crystal	symmetry	case	method	remark	result
InGaZnO4 with an amorphous structure	-	O atom (bonded to 3 In and 1 Ga; 3.29 Å from the defect) at interstitial H (charge -1; as H on metal; nearest metals Zn at 1.7 Å, In at 1.9 Å, Zn at 2.4 Å, In at 3.1 Å and Ga at 3.5 Å)	DFT (r2SCAN)	such values missed their lab check; a learned potential made the glass; usually not the lowest form at this charge; the sign means little, as η is near 1	quadrupole coupling C_Q of ¹⁷O -2.24 MHz; field-gradient asymmetry η 0.98
H_i near the SiO2/Si0.75Ge0.25(110) interface, Si0.75Ge0.25 coherently strained to Si	-	0.6 Å into the Si0.75Ge0.25 from interface 2, bonded to 1 O at charge +1, bonded to 1 Si at charge -1	HISS	one site in one model; its depth differs with its charge; the same calculation in HSE06 missed its lab check	effective correlation energy U (charge 0) -0.51 eV
amorphous oxide with a metal composition of In:Ga:Zn = 3:1:1	-	H atom (neighbours Ga at 1.66 Å (which has 4 O), In at 2.03 Å (4 O), In at 2.37 Å (5 O); nearest O at 2.18 and 2.44 Å) at an O vacancy holding one H (charge -1; as H on metal; the missing O was bonded to 3 In and 1 Ga; nearest metals Ga at 1.4 Å, In at 2.0 Å, In at 2.5 Å, In at 3.6 Å and Ga at 3.9 Å)	DFT (r2SCAN)	such values missed their lab check, which had only other elements; a learned potential made the glass; metals trap two of the electrons, and in HSE06 such forms are almost never as stable as charge +1	quadrupole coupling C_Q of ²H 0.041 MHz; field-gradient asymmetry η 0.50
an isolated pair of neutral Cr and Hf atoms	-	lowest electronic state found, relative to the separate atoms	scalar-relativistic ωB97M-V	not checked against measurements	interaction energy (0.7 Å apart) 639.6 eV; interaction energy (0.8 Å apart) 358.8 eV; interaction energy (0.9 Å apart) 205.6 eV
vacancy-compensated Cr-doped Pca2₁ HfO2, Cr on 12.5% of cation sites and vacancies on 3.12% of O sites	-	stress-free, Hf28Cr4O62 SQS supercell, one configuration	DFT (r2SCAN)	not checked against measurements	Hill bulk modulus 210 GPa; Hill shear modulus 98 GPa
anion dissociation (OsF5⁻ → OsF4⁻ + F, gas phase)	-	-	ωB97M-V//ωB97X-D3(BJ)	not checked against measurements	dissociation energy at 0 K 3.17 eV
CH3CH2CH2* → CH3CHCH2* + H* on Rh(211)	-	-	optB88-vdW//rev-vdW-DF2	not checked against measurements	reaction energy (each species adsorbed separately) -0.47 eV
HfSiO4	I41/amd	B on O's site	hybrid DFT (HSE06)	-	distance from the B atom to its nearest neighbour, O (charge +5) 1.47 Å; displacement of the B atom from the lattice site (charge +5) 1.86 Å; distance from the B atom to its nearest neighbour, O (charge +3) 1.47 Å; displacement of the B atom from the lattice site (charge +3) 1.83 Å; distance from the B atom to its nearest neighbour, O (charge +2) 1.50 Å; displacement of the B atom from the lattice site (charge +2) 1.46 Å